Simulation summary

[DFT (PBE)] TaHfC₂ (space group P4/mmm, tetragonal), P = 5 GPa: relative change in volume ΔV/V_0 = -1.700 %
[DFT (PBE)] Hf3TiO8 (space group P-4m2), at 12 GPa: relative change in volume ΔV/V_0 = -5.945 %